DFT results

Q: What does rev-vdW-DF2//PBE0-D3(BJ) give for the gas-phase reaction Al2(C2H5)6 → 2 Al(C2H5)3 (remark: not checked against measurements)?
A: The ΔH$_{diss}$ at 298 K is 80.9 kJ/mol.

Task: estimate the r2SCAN-D4//PBE0-D3(BJ) result for the gas-phase reaction [Lu(OEt)3]2 → 2 Lu(OEt)3 (remark: not checked against measurements).
Answer: dissociation enthalpy ΔH at 298 K 303.4 kJ/mol

Q: What does ωB97M(2)//PBE0-D3(BJ) give for the gas-phase reaction [Ag(NH2)]2 → 2 Ag(NH2) (remark: not checked against measurements)?
A: The dissociation enthalpy ΔH at 298 K is 200.2 kJ/mol.

Q: What does ωB97M(2)//PBE0-D3(BJ) give for the gas-phase reaction [AlMe2(OEt)]2 → 2 AlMe2(OEt) (remark: not checked against measurements)?
A: The dissociation enthalpy ΔH at 298 K is 246.0 kJ/mol.

Task: estimate the ωB97M-V//PBE0-D3(BJ) result for the gas-phase reaction [ScCl3]2 → 2 ScCl3 (remark: not checked against measurements).
Answer: dissociation enthalpy ΔH at 298 K 196.9 kJ/mol, ΔG$_{rxn}$ at 298 K and 1 bar 146 kJ/mol, ΔG$_{rxn}$ at 500 K and 1 bar 109 kJ/mol and ΔG$_{rxn}$ at 700 K and 1 bar 72 kJ/mol

Q: What does CCSD(T)//PBE0-D3(BJ) give for the gas-phase reaction [Sn(NH2)2]2 → 2 Sn(NH2)2 (remark: not checked against measurements)?
A: The dissociation enthalpy ΔH at 298 K is 142.5 kJ/mol.

Q: What does ωB97M-V//PBE0-D3(BJ) give for the gas-phase reaction [BH2(SMe)]2 → 2 BH2(SMe) (remark: not checked against measurements)?
A: The dissociation enthalpy ΔH at 298 K is 82.0 kJ/mol, the ΔG$_{rxn}$ at 298 K and 1 bar is 25 kJ/mol, the ΔG$_{rxn}$ at 500 K and 1 bar is -13 kJ/mol and the ΔG$_{rxn}$ at 700 K and 1 bar is -50 kJ/mol.

Task: estimate the CCSD(T)//PBE0-D3(BJ) result for the gas-phase reaction Al2Me6 → 2 AlMe3.
Answer: dissociation enthalpy ΔH at 298 K 85.6 kJ/mol

Task: estimate the ωB97M(2)//PBE0-D3(BJ) result for the gas-phase reaction [Ga(NEtMe)3]2 → 2 Ga(NEtMe)3 (remark: not checked against measurements).
Answer: dissociation enthalpy ΔH at 298 K 172.7 kJ/mol

Task: estimate the ωB97M-V//PBE0-D3(BJ) result for the gas-phase reaction [GaBr]2 → 2 GaBr.
Answer: dissociation enthalpy ΔH at 298 K 60.1 kJ/mol, ΔG$_{rxn}$ at 298 K and 1 bar 22 kJ/mol, ΔG$_{rxn}$ at 500 K and 1 bar -6 kJ/mol and ΔG$_{rxn}$ at 700 K and 1 bar -34 kJ/mol

Task: estimate the ωB97M(2)//PBE0-D3(BJ) result for the gas-phase reaction [GaMe2(OiPr)]2 → 2 GaMe2(OiPr) (remark: not checked against measurements).
Answer: dissociation enthalpy ΔH at 298 K 193.5 kJ/mol

Q: What does PBE0-D3(BJ) give for the gas-phase reaction [Pb(NEt2)2]2 → 2 Pb(NEt2)2 (remark: not checked against measurements)?
A: The dissociation enthalpy ΔH at 298 K is 138.9 kJ/mol and the entropy of reaction at 298 K and 1 bar is 230 J/(mol K).

Task: estimate the PBE0-D3(BJ) result for the gas-phase reaction [Nb(NH2)5]2 → 2 Nb(NH2)5 (remark: not checked against measurements).
Answer: dissociation enthalpy ΔH at 298 K 115.1 kJ/mol and entropy of reaction at 298 K and 1 bar 234 J/(mol K)

Q: What does r2SCAN-D4//PBE0-D3(BJ) give for the gas-phase reaction [InCl2(SMe)]2 → 2 InCl2(SMe) (remark: not checked against measurements)?
A: The dissociation enthalpy ΔH at 298 K is 173.1 kJ/mol.

Task: estimate the PBE0-D3(BJ) result for the gas-phase reaction [Hf(OH)4]2 → 2 Hf(OH)4 (remark: not checked against measurements).
Answer: dissociation enthalpy ΔH at 298 K 136.1 kJ/mol and entropy of reaction at 298 K and 1 bar 232 J/(mol K)

Task: estimate the PBE0-D3(BJ) result for the gas-phase reaction [MoI5]2 → 2 MoI5 (remark: not checked against measurements; a ground state's spin is unsure).
Answer: dissociation enthalpy ΔH at 298 K 67.9 kJ/mol and entropy of reaction at 298 K and 1 bar 199 J/(mol K)

Task: estimate the ωB97M(2)//PBE0-D3(BJ) result for the gas-phase reaction [Cu(OiPr)]2 → 2 Cu(OiPr) (remark: not checked against measurements).
Answer: dissociation enthalpy ΔH at 298 K 245.6 kJ/mol

Task: estimate the ωB97M(2)//PBE0-D3(BJ) result for the gas-phase reaction [Ga(OH)3]2 → 2 Ga(OH)3 (remark: not checked against measurements).
Answer: dissociation enthalpy ΔH at 298 K 177.7 kJ/mol

Q: What does ωB97M-V//PBE0-D3(BJ) give for the gas-phase reaction [GaMe2(SMe)]2 → 2 GaMe2(SMe) (remark: not checked against measurements)?
A: The dissociation enthalpy ΔH at 298 K is 137.3 kJ/mol, the ΔG$_{rxn}$ at 298 K and 1 bar is 75 kJ/mol, the ΔG$_{rxn}$ at 500 K and 1 bar is 34 kJ/mol and the ΔG$_{rxn}$ at 700 K and 1 bar is -6 kJ/mol.

Q: What does r2SCAN-D4//PBE0-D3(BJ) give for the gas-phase reaction [Be(OMe)2]2 → 2 Be(OMe)2 (remark: not checked against measurements)?
A: The dissociation enthalpy ΔH at 298 K is 238.5 kJ/mol.

Q: What does ωB97M(2)//PBE0-D3(BJ) give for the gas-phase reaction [BH2F]2 → 2 BH2F (remark: not checked against measurements)?
A: The dissociation enthalpy ΔH at 298 K is 57.6 kJ/mol.

Q: What does ωB97M(2)//PBE0-D3(BJ) give for the gas-phase reaction [ZnMe(OAc)]2 → 2 ZnMe(OAc) (remark: not checked against measurements)?
A: The dissociation enthalpy ΔH at 298 K is 85.7 kJ/mol.

Q: What does PBE0-D3(BJ) give for the gas-phase reaction [AlHCl2]2 → 2 AlHCl2 (remark: not checked against measurements)?
A: The dissociation enthalpy ΔH at 298 K is 129.1 kJ/mol and the entropy of reaction at 298 K and 1 bar is 172 J/(mol K).

Q: What does ωB97M(2)//PBE0-D3(BJ) give for the gas-phase reaction [BMe2I]2 → 2 BMe2I (remark: not checked against measurements)?
A: The dissociation enthalpy ΔH at 298 K is 3.8 kJ/mol.

Task: estimate the PBE0-D3(BJ) result for the gas-phase reaction [Cu(NEt2)]2 → 2 Cu(NEt2) (remark: not checked against measurements).
Answer: dissociation enthalpy ΔH at 298 K 239.6 kJ/mol and entropy of reaction at 298 K and 1 bar 193 J/(mol K)

Q: What does CCSD(T)//PBE0-D3(BJ) give for the gas-phase reaction [ScEt3]2 → 2 ScEt3 (remark: not checked against measurements)?
A: The dissociation enthalpy ΔH at 298 K is 212.5 kJ/mol.

Task: estimate the CCSD(T)//PBE0-D3(BJ) result for the gas-phase reaction [ZnMeBr]2 → 2 ZnMeBr (remark: not checked against measurements).
Answer: dissociation enthalpy ΔH at 298 K 60.9 kJ/mol

Task: estimate the PBE0-D3(BJ) result for the gas-phase reaction [Mo(NMe2)4]2 → 2 Mo(NMe2)4 (remark: not checked against measurements; the dimer is a loose pair).
Answer: dissociation enthalpy ΔH at 298 K 22.8 kJ/mol and entropy of reaction at 298 K and 1 bar 160 J/(mol K)

Q: What does ωB97M-V//PBE0-D3(BJ) give for the gas-phase reaction [LiF]2 → 2 LiF?
A: The dissociation enthalpy ΔH at 298 K is 250.4 kJ/mol, the ΔG$_{rxn}$ at 298 K and 1 bar is 209 kJ/mol, the ΔG$_{rxn}$ at 500 K and 1 bar is 181 kJ/mol and the ΔG$_{rxn}$ at 700 K and 1 bar is 153 kJ/mol.

Q: What does PBE0-D3(BJ) give for the gas-phase reaction [Hf(vinyl)4]2 → 2 Hf(vinyl)4 (remark: not checked against measurements)?
A: The dissociation enthalpy ΔH at 298 K is 64.1 kJ/mol and the entropy of reaction at 298 K and 1 bar is 227 J/(mol K).

Q: What does r2SCAN-D4//PBE0-D3(BJ) give for the gas-phase reaction [GaMe2I]2 → 2 GaMe2I?
A: The dissociation enthalpy ΔH at 298 K is 93.6 kJ/mol.

Task: estimate the CCSD(T)//PBE0-D3(BJ) result for the gas-phase reaction [Au(Me-amd)]2 → 2 Au(Me-amd) (Me-amd: N,N'-dimethylacetamidinato) (remark: not checked against measurements).
Answer: dissociation enthalpy ΔH at 298 K 477.3 kJ/mol